Calculated properties

optB86b-vdW on r²SCAN geometries gives silicon vacancy diffusion in orthorhombic ZrSi2 (space group #63) (self-diffusion, lattice parameters c < a < b, rich limits from the pure elements or spontaneous vacancy formation, competing phases neglected) (remark: the same calculation in r2SCAN missed its lab check; diffusion in real samples may be far faster) an activation energy of diffusion with equilibrium vacancies (Zr-rich) of 1.14 eV and an activation energy of diffusion with equilibrium vacancies (Si-rich) of 2.15 eV.
optB86b-vdW on r²SCAN geometries gives manganese diffusion by exchange with a vacancy in orthorhombic TiSi2 (space group #63) (substituting for Ti, with an Ti vacancy partner, cell setting a < c < b, rich conditions bounded by the elemental phases or by spontaneous vacancy formation, other compounds neglected) (remark: the same calculation in r2SCAN missed its lab check; an upper bound; diffusion in real samples may be far faster) an activation energy of diffusion with equilibrium vacancies (Ti-rich) of 7.01 eV and an activation energy of diffusion with equilibrium vacancies (Si-rich) of 5.32 eV.
DFT (r2SCAN) predicts that nickel diffusion by exchange with a vacancy in cubic TiN (space group #225) (Ti-substitutional, in a pair with V_Ti, rich limits at Δμi = 0 or zero vacancy formation energy, whichever is reached first, without other compounds) (remark: this method missed its lab check; diffusion in real samples may be far faster) has an activation energy of diffusion with equilibrium vacancies (Ti-rich) of 5.10 eV and an activation energy of diffusion with equilibrium vacancies (N-rich) of 2.89 eV.
optB86b-vdW on r²SCAN geometries gives Co migration by the vacancy mechanism in Ru2Al3 (space group I4/mmm) (on Ru's site, paired with a vacancy of Ru, rich limits set by the pure elements or spontaneous vacancies, ignoring other compounds) (remark: the same calculation in r2SCAN missed its lab check; an upper bound; diffusion in real samples may be far faster) an activation energy of diffusion with equilibrium vacancies (Ru-rich) of 5.35 eV and an activation energy of diffusion with equilibrium vacancies (Al-rich) of 3.68 eV.
optB86b-vdW on r²SCAN geometries gives bismuth diffusion by exchange with a vacancy in trigonal Ta2N (space group #162) (Ta-substitutional, in a pair with V_Ta, rich limits at Δμi = 0 or zero vacancy formation energy, whichever is reached first, without other compounds) (remark: the same calculation in r2SCAN missed its lab check; diffusion in real samples may be far faster) an activation energy of diffusion with equilibrium vacancies (Ta-rich) of 5.39 eV and an activation energy of diffusion with equilibrium vacancies (N-rich) of 3.84 eV.
DFT (r2SCAN) predicts that Sn migration by the vacancy mechanism in HfN (space group Fm-3m) (on N's site, paired with a vacancy of N, rich limits set by the pure elements or spontaneous vacancies, ignoring other compounds) (remark: this method missed its lab check; diffusion in real samples may be far faster) has an activation energy of diffusion with equilibrium vacancies (Hf-rich) of 2.74 eV and an activation energy of diffusion with equilibrium vacancies (N-rich) of 3.62 eV.
DFT (r2SCAN) predicts that yttrium diffusion by exchange with a vacancy in orthorhombic Mo2C (space group #60) (substituting for Mo, with an Mo vacancy partner, cell setting a < c < b, rich conditions bounded by the elemental phases or by spontaneous vacancy formation, other compounds neglected) (remark: this method missed its lab check; diffusion in real samples may be far faster) has an activation energy of diffusion with equilibrium vacancies (Mo-rich) of 4.85 eV and an activation energy of diffusion with equilibrium vacancies (C-rich) of 4.60 eV.
PBEsol on r²SCAN geometries gives rhodium diffusion by exchange with a vacancy in trigonal Nb2N (space group #162) (Nb-substitutional, in a pair with V_Nb, rich limits at Δμi = 0 or zero vacancy formation energy, whichever is reached first, without other compounds) (remark: the same calculation in r2SCAN missed its lab check; diffusion in real samples may be far faster) an activation energy of diffusion with equilibrium vacancies (Nb-rich) of 5.72 eV and an activation energy of diffusion with equilibrium vacancies (N-rich) of 4.11 eV.
PBEsol on r²SCAN geometries predicts that rhenium diffusion by exchange with a vacancy in cubic AlRu (space group #221) (Al-substitutional, in a pair with V_Al, rich limits at Δμi = 0 or zero vacancy formation energy, whichever is reached first, without other compounds) (remark: the same calculation in r2SCAN missed its lab check; the vacancy wasn't relaxed in its final electronic state; diffusion in real samples may be far faster) has an activation energy of diffusion with equilibrium vacancies (Ru-rich) of 7.12 eV and an activation energy of diffusion with equilibrium vacancies (Al-rich) of 8.37 eV.